Calculated properties

| compound | space group | case | theory | calculated band-gap energy [eV] |
|---|---|---|---|---|
| lithium hydride | R3m, No. 160 | (0001) biaxial strain, ε∥ = -4.5%, ε⊥ = 0 | DFT-LDA | 2.81 |